Simulation summary

Task: estimate the r2SCAN+rVV10 result for polar orthorhombic (Pca21) HfO2 ((011) film at -1% biaxial strain).
Answer: mean Bader net atomic charge on hafnium 2.73 e and mean Bader net atomic charge on oxygen -1.36 e

Q: What does r2SCAN+rVV10 give for orthorhombic Pbcn Hf0.5Zr0.5O2 (epitaxial constraint: polar phase (001), biaxial strain -1%, orientation of lowest energy for this phase, 1 SQS, Hf16Zr16O64)?
A: The mean Bader net atomic charge on hafnium is 2.74 e, the mean Bader net atomic charge on zirconium is 2.71 e and the mean Bader net atomic charge on oxygen is -1.36 e.